Simulation summary

When the complex formed by a N interstitial defect and a H interstitial defect in monoclinic hafnium dioxide in P2$_1$/c (net spin 1 μB at charge +1 and 0 μB at charge 0, in a metastable form at charge +1) is calculated with DD-r2SCAN + one-dimensional multiphonon theory with HSE06 coupling (remark: one charge is never the lowest (negative U); the host also self-traps holes; from an extrapolated curve; such values missed their lab check badly, and real capture can be far faster), the direct multiphonon hole capture cross-section at room temperature, charge state 0 is 1.5e-15 cm².